Computed values

Formula; System; Theory; Remark; Result
an O vacancy near the interface of amorphous Al2O3 on amorphous InGaZnO4; 0.7 Å into the amorphous InGaZnO4 from interface 2, at a site bonded to 1 Al + 1 Ga + 1 In; HSE; "one site in one model; one charge is only metastable; the glass itself may hold the carrier; not converged with the cell's size; a lower structure may be missing; this method missed its lab check"; "(+2/0) charge transition level above the a-InGaZnO4 VBM 3.01 eV; (+2/0) charge transition level below the CBM of amorphous InGaZnO4 -0.39 eV; (+2/0) charge transition level above the a-Al2O3 VBM 2.89 eV; (+2/0) charge transition level below the CBM of amorphous Al2O3 2.55 eV"
missing O atom with Se added, near the boundary of amorphous SiO2 on amorphous InGaZnO4 (model 2); 0.5 Å from interface 1 on the amorphous InGaZnO4 side; HISS; "one site in one model; a metastable level in HSE06; the glass itself may hold the carrier; includes a wider rearrangement of the stack; the same calculation in HSE06 missed its lab check"; (+2/+1) charge transition level above the a-InGaZnO4 VBM 2.68 eV